Computed values

Calculations on the point defect Va_Si^{0} (4-fold site) in La2Ir4CuSi3 (space group P-4m2) (30-atom cell, from the pure elements) with HSE06 (remark: doubtful: it includes the strain energy of another functional's geometry) yield a formation enthalpy of 2.40 eV.

Calculations on the point defect S_Pd^{0} in Pd3Bi2S2 (space group I2_13) (28-atom cell, from the pure elements) with r2SCAN+SOC (remark: doubtful: it includes the strain energy of another functional's geometry) yield a formation enthalpy of 1.88 eV.